{"compound": "reduced-density amorphous InGaZnO4 (ρ = 5.24 g cm⁻³)", "system": "Ga atom (bonded to 4 O; 3.72 Å from the defect) at an O vacancy (charge +2; the missing O was bonded to 2 In and 2 Zn; nearest metals In at 2.4 Å, Zn at 2.4 Å, Zn at 2.5 Å, In at 2.7 Å and Ga at 3.4 Å)", "method": "DFT (r2SCAN)", "remark": "such values missed their lab check; a learned potential made the glass", "C_Q(⁷¹Ga) [MHz]": 22.5, "EFG asymmetry parameter η": 0.59}